{"compound": "Ir7Ta", "space_group": "P4/mmm, No. 123", "system": "NM calculation", "method": "DFT (r2SCAN)", "volume [Å³ per atom]": 15}
{"compound": "NiHf3S6", "space_group": "I41/amd", "method": "DFT (r2SCAN)", "volume [Å³ per atom]": 20}